crystal	symmetry	theory	lowest optical phonon at the zone centre (negative if imaginary) [cm⁻¹]
Ca$_{4}$Nb$_{2}$Se$_{9}$	P6$_{3}$/m	MACE-MPA-0 (machine-learned potential)	-108.5